DFT-r2SCAN run on SmPt4Al6 (P-6m2, No. 187), O in an interstitial position (remark: 4f moments left out) finished: binding energy of one added O atom = 2.37 eV, volume that one added O atom takes up = 8.2 Å³, change of the cell's net moment with one O atom added = 0.00 μB
r2SCAN+rVV10 run on Bi4Sb2S9 (C2/c, No. 15), (11-2) face finished: ionization potential = 5.30 eV
r2SCAN+rVV10 run on Co2Ta9S6 (P-62m, No. 189) finished: formation energy = -0.83 eV/atom
HSEsol run on Cs12Pb11SnBr24Cl12 (C2/m, No. 12) finished: volume = 36.1 Å³/atom
DFT-r2SCAN run on monoclinic LiVO3 (C2/c) finished: density = 3.03 g/cm³, energy above competing phases = -4 meV/atom, cohesive energy = 5.48 eV/atom [measured: density = 3.0005 g/cm³ (monoclinic)]
rev-vdW-DF2 run on RbInTe (Cmcm, No. 63) finished: volume = 39.6 Å³/atom
r2SCAN+rVV10 run on Pb3FeSn12Te16 (R3m) finished: largest atomic moment = 3.44 μB, magnetisation = 0.00 T, lead of parallel spins over the best other order = -7 meV per magnetic atom
DFT-r2SCAN run on Sc3PtZn2 (P-3m1, No. 164) finished: density = 7.06 g/cm³, energy above competing phases = -4 meV/atom, cohesive energy = 4.19 eV/atom, states at Fermi level = 0.64 per eV per atom
DFT-r2SCAN run on Ti15ReSi16 (Cm) finished: bulk modulus = 161 GPa
DFT-r2SCAN run on Sc4BiS2 (Cmcm) finished: bulk modulus = 88 GPa
DFT-r2SCAN run on LaNiAu2 (Cmcm, No. 63) finished: mean energy of a set of vacancies = 0.92 eV
DFT-r2SCAN run on Y5ZrN4 (C2/m, No. 12) finished: shear modulus = 78 GPa, Young's modulus = 192 GPa